Computed values

[r2SCAN] V2MnCo2NiSb3 (Imm2): site magnetic moment (max.) = 3.97 Bohr magnetons, magnetization = 0.47 T, magnitude of the spin polarisation P at the Fermi energy = 100 %, energetic preference for ferromagnetism over the lowest-lying alternative ordering = 30 meV per magnetic atom
[r2SCAN] La₄Mg (I4/mmm): site magnetic moment (max.) = 0.25 Bohr magnetons, magnetization = 0.04 T, magnitude of the spin polarisation P at the Fermi energy = 14 %, energetic preference for ferromagnetism over the lowest-lying alternative ordering = 27 meV per magnetic atom
[HSE06] Ca₂(O₂)F₂ (C2/m): theoretical band gap = 4.25 eV
[r²SCAN, for the best-conducting or the mean polarisation] spinel MnTi₂O₄: ħω_p of the lowest plasmon (most conductive polarisation or polarisation average) = 1.50 eV
[r2SCAN] C11b FeAl₂: site magnetic moment (max.) = 0.91 Bohr magnetons, magnetization = 0.00 T, magnitude of the spin polarisation P at the Fermi energy = 0.00 %, energetic preference for ferromagnetism over the lowest-lying alternative ordering = -18 meV per magnetic atom
[r2SCAN] Ti₂GaO (P6₃/mmc): formation energy from the elements = -1.59 eV/atom
[r2SCAN] Lu4HfO8 (Cmcm): magnetic moment per atom = 0.00 μB per atom
[r²SCAN, at 300 K with vibrations] BeB₂S₄ (I4̄): V(300 K) from r2SCAN with phonon contributions = 14.31 Å3/atom
[r²SCAN+D4] tolovkite (IrSbS), (100) surface plane: surface energy per unit area = 1.48 J/m²
[r²SCAN+rVV10] CoMoTe₄ (P3m1): mass density = 7.58 g/cm3, ΔE vs. competing phases = 37 meV atom⁻¹, atomisation energy per atom = 3.71 eV/atom, electronic DOS g(E_F) = 0.26 per eV per atom
[AMSET without the carriers' screening of phonons (r²SCAN's bands fitted to HSE06's, with spin-orbit coupling)] Ra₂CaWO₆ (Fm3̄m), temperature: 900, bands: hse06, carriers: electrons, doping: 19: Seebeck coefficient calculated with AMSET at 900 K and an electron concentration of 10¹⁹ cm⁻³ = -500 μV/K, (S²σ)_max (n-type, T = 900 K, AMSET) = 5.0 μW/(cm K²), AMSET power factor at 900 K and optimal electron doping along the most favourable axis = 5.0 μW/(cm K²), n-type power factor anisotropy at 900 K (AMSET, best-axis peak over worst-axis value at the same doping) = 1.0, maximum figure of merit zT under electron doping at 900 K using an assumed lattice thermal conductivity = 0.37
[HSE06] Ba₃ZnTe₂S₃ (P6₃/m): theoretical direct band gap = 1.27 eV
[r2SCAN] PdBe₂ (I4/mmm): theoretical band gap = 0.00 eV
[r²SCAN, with independent particles] indium nitride (InN) (Pnma): film k at 193 nm = 1.17, 193 nm refractive index (RI) of the film = 1.97
[HSE06] orthorhombic calcium metatantalate, temperature: 300: lattice part of the thermal conductivity parallel to c at 300 K (Boltzmann transport theory, HSE06 hybrid DFT) = 3.32 W/(m·K)
[AMSET (on r²SCAN's bands)] ZnGaAsS (Pmm2), wavelength: 530, thickness: 600, diameter: 10, bias: 0.5, gap: HSE06, bands: semilocal: μ_e in the photodiode = 860.2 cm2/V·s, μ_p in the photodiode = 252.1 cm2/V·s
[HSE06] Mg₂Nb₂O₇ (C2/c), temperature: 300: lattice part of the thermal conductivity parallel to c at 300 K (Boltzmann transport theory, HSE06 hybrid DFT) = 6.08 W/(m·K)
[r²SCAN+rVV10] GeSiSe4 (I-4): magnetic moment per atom = 0.00 μB per atom
[B3LYP] Bi₂BeO₄ (Fddd): magnetic moment per atom = 0.00 μB per atom
[r2SCAN] Ca₉Sn₃N₂(011̄1) surface (P3̄m1): surface energy per unit area = 0.75 J/m²
[r²SCAN+rVV10] Li3YSb2 (P-3m1): mass density = 4.64 g/cm3, ΔE vs. competing phases = -19 meV atom⁻¹, atomisation energy per atom = 3.44 eV/atom
[r2SCAN] Ir₃Ge₇(111) surface (Im3̄m): surface energy per unit area = 0.97 J/m²
[Boltzmann equation in PET-OMat, on a structure that the potential relaxed and DFT didn't] iron(III) tantalate (FeTaO₄) (I4₁md), temperature: 300: fractional contribution of the wave-like channel to κ_ph at T = 300 K from the BTE using a machine-learning potential (MLP) = 7.26 %, four-phonon scattering fraction for heat-carrying phonons at 300 K (BTE, MLIP) = 5.8 %, phonon mean free path at 50% cumulative lattice thermal conductivity at 300 K (BTE, machine-learning potential) = 26.8 nm, κ_lat (a axis, 300 K, MLIP-BTE) = 6.43 W/(m·K), κ_ph,b (300 K, MLIP + BTE) = 6.43 W/(m·K), κ_L,c(300 K) from MLIP + phonon BTE = 9.02 W/(m·K)
[a fit to the RPA's screening (on r²SCAN's bands)] sinoite (disilicon dinitride oxide): range-separation parameter μ = 1.39 Å⁻¹
[Meep, on r²SCAN with the gap of HSE06] Ta₄Pd₅Sn₅ (I4̄): WGP extinction ratio at 365 nm = 33.3 dB, WGP transmittance at 365 nm = 65 %
[r2SCAN] Sc₃Si₅ (P6̄2m): Allen-Dynes logarithmic average frequency ω_ln calculated with the r2SCAN functional = 23.9 meV, London magnetic penetration depth of the defect-free crystal from r2SCAN = 70 nm, r2SCAN superconducting coherence length in the clean limit = 189 nm, spread of SC gap Δ(k) over the FS, r2SCAN = 55 %, r2SCAN-calculated λ × mean-squared phonon energy = 398 meV²
[r2SCAN] Ta₂IrAl₃ (P6₃/mmc): mass density = 11.53 g/cm3, ΔE vs. competing phases = -60 meV atom⁻¹, atomisation energy per atom = 6.29 eV/atom, electronic DOS g(E_F) = 0.51 per eV per atom
[r2SCAN] CaInSn₂(211) surface (P4/mmm): work function Φ = 3.61 eV
[r2SCAN] CrFeNi₂B₄ (Pmm2): formation energy from the elements = -0.28 eV/atom
[PBEsol, from the optical spectrum] LiMg₄Pd₄GeSb₃ (R3m), wavelength: 633, thickness: 10: ħω_p (Drude) = 4.82 eV
[r²SCAN, of the electrons alone, at long wavelengths] ZnHfN₂ (Pna2₁): linear birefringence = 0.069, index of refraction (n) = 2.475
[Boltzmann equation in PET-MAD, on a structure that the potential relaxed and DFT didn't] AgLa₆In₃Te₁₄ (P3), temperature: 300: average fractional linewidth Γ/ω at T = 300 K from the phonon BTE with an ML potential = 8.19 %